Calculated properties

At the r2SCAN meta-GGA level, monoclinic LaH(CN2) (P2_1/m, #11) (species: H2O) shows an energy given off on taking up H2O of 2.79 eV per molecule and a mass that the first step takes up as H2O of 7.5 %.